Simulation summary

hexagonal CaAgP (10-10) on cubic BaSnO₃ (100); r2SCAN+rVV10 with HSE06 band edges; valence band offset (CaAgP relative to BaSnO₃): 3.17 eV; conduction band offset (CaAgP relative to BaSnO₃): 0.727 eV
cubic GeTe (111) on hexagonal MoTe₂ (0001), lattice match 2; r2SCAN+rVV10 with HSE06 band edges; valence band offset (GeTe relative to MoTe₂): 0.895 eV; conduction band offset (GeTe relative to MoTe₂): -0.0317 eV
tetragonal ThOSe (001) on orthorhombic LaOS (201); r2SCAN+rVV10 with HSE06 band edges; valence band offset (ThOSe relative to LaOS): -0.0239 eV; conduction band offset (ThOSe relative to LaOS): -1.23 eV
orthorhombic La₄O₄Se₃ (100) on rock-salt LiI (100); r2SCAN+rVV10 with HSE06 band edges; valence band offset (La₄O₄Se₃ relative to LiI): 0.920 eV; conduction band offset (La₄O₄Se₃ relative to LiI): -1.81 eV
cubic NaBr (100) on orthorhombic PdSe₂ (001); r2SCAN+rVV10 with HSE06 band edges; valence band offset (NaBr relative to PdSe₂): -1.98 eV
cubic BaO (100) on hexagonal WSe₂ (0001); r2SCAN+rVV10 with HSE06 band edges; valence band offset (BaO relative to WSe₂): 0.218 eV; conduction band offset (BaO relative to WSe₂): 2.03 eV
tetragonal Ba₄As₂O (001) on cubic Y₃Al₅O₁₂ (100); r2SCAN+rVV10 with HSE06 band edges; valence band offset (Ba₄As₂O relative to Y₃Al₅O₁₂): 3.59 eV; conduction band offset (Ba₄As₂O relative to Y₃Al₅O₁₂): -1.52 eV
cubic BaS (100) on orthorhombic P (010); r2SCAN+rVV10 with HSE06 band edges; valence band offset (BaS relative to P): -0.825 eV; conduction band offset (BaS relative to P): 1.85 eV